Q: What does r²SCAN give for the (010) surface of AgCu$_2$AuSn$_2$ intermetallic [Cmcm] (film thickness 18.9 Å)?
A: The γ$_{surf}$ is 0.64 J m⁻².

Task: estimate the MS1 result for the (11-20) surface of hafnium zirconium titanium nitride HfZr$_2$TiN$_4$ [P3m1] (film thickness 4.6 Å) (remark: doubtful: it includes the strain energy of another functional's geometry).
Answer: γ$_{surf}$ 2.45 J m⁻²

Q: What does PET-MAD-S 1.6 (machine-learned potential) give for the (10-11) surface of scandium sulfide Sc$_4$S [R-3m] (film thickness 8.8 Å) (remark: doubtful: the cells may differ in a second way, such as a distortion that only some of them made, so their differences needn't come from the stated change)?
A: The γ$_{surf}$ is 1.01 J m⁻².

Task: estimate the HSE result for the (11-20) surface of gold indium antimonide Au$_4$In$_3$Sb$_3$ [P3m1] (film thickness 4.6 Å) (remark: doubtful: it includes the strain energy of another functional's geometry).
Answer: γ$_{surf}$ 0.46 J m⁻²

Task: estimate the mBEEF result for the (101) surface of zirconium platinum silicide Zr$_4$PtSi [P4/mcc] (film thickness 8.3 Å) (remark: doubtful: it includes the strain energy of another functional's geometry).
Answer: γ$_{surf}$ 1.80 J m⁻²

Q: What does r2SCAN+SOC give for the (11-20) surface of In$_2$CuAu$_3$Sn$_3$ intermetallic [P3m1] (film thickness 6.9 Å) (remark: doubtful: it includes the strain energy of another functional's geometry)?
A: The γ$_{surf}$ is 0.62 J m⁻².

Q: What does GGA-PBEsol give for the (010) surface of Cu7Zn2Ga2 [Imm2] (10.8 Å film)?
A: The γ$_{surf}$ is 1.42 J m⁻².

Q: What does r2SCAN+D3(BJ)-ATM+SOC give for the (001) surface of zirconium indium nitride Zr$_4$In$_2$N [I4$_1$/amd] (film thickness 13.8 Å) (remark: doubtful: it includes the strain energy of another functional's geometry)?
A: The γ$_{surf}$ is 1.35 J m⁻².

Task: estimate the TM result for the (010) CNSTl surface [Pbcm] (film thickness 13.3 Å) (remark: doubtful: it includes the strain energy of another functional's geometry).
Answer: γ$_{surf}$ 0.22 J m⁻²

Task: estimate the HSE result for the (001) surface of TiAl$_{12}$ intermetallic [Im-3] (film thickness 11.4 Å) (remark: doubtful: it includes the strain energy of another functional's geometry).
Answer: γ$_{surf}$ 1.03 J m⁻²

Q: What does TM give for the (101) surface of Pd$_2$CuAl$_3$ intermetallic [P4/mmm] (film thickness 8.6 Å) (remark: doubtful: it includes the strain energy of another functional's geometry)?
A: The γ$_{surf}$ is 2.14 J m⁻².

Q: What does HSE give for the (10-10) surface of tantalum ruthenium nitride Ta$_2$RuN$_3$ [P-62m] (film thickness 17.7 Å) (remark: doubtful: it includes the strain energy of another functional's geometry)?
A: The γ$_{surf}$ is 3.29 J m⁻².